DFT results

Q: What does DD-RSH-CAM give for Ir on Sc's site in ScAl7N8 (space group Cm) (an ordered alloy)?
A: The closest iridium–nitrogen distance, charge state 0 is 2.03 angstrom, the Ir displacement from the ideal lattice site, charge state 0 is 0.07 angstrom, the closest iridium–nitrogen distance, charge state -1 is 2.12 angstrom, the Ir displacement from the ideal lattice site, charge state -1 is 0.17 angstrom, the closest iridium–nitrogen distance, charge state -2 is 2.02 angstrom and the Ir displacement from the ideal lattice site, charge state -2 is 0.54 angstrom.

Task: estimate the DFT-HSE06 result for iridium at the aluminum position in Al₇BN₈ (space group Cm) (atomically ordered alloy, substitution at the 4b Wyckoff site, 4 neighbouring N atoms, average site–N distance 1.90 Å).
Answer: closest iridium–nitrogen distance, charge state 0 2.05 angstrom, Ir displacement from the ideal lattice site, charge state 0 0.28 angstrom, closest iridium–nitrogen distance, charge state -1 2.06 angstrom, Ir displacement from the ideal lattice site, charge state -1 0.39 angstrom, closest iridium–nitrogen distance, charge state -2 2.10 angstrom and Ir displacement from the ideal lattice site, charge state -2 0.51 angstrom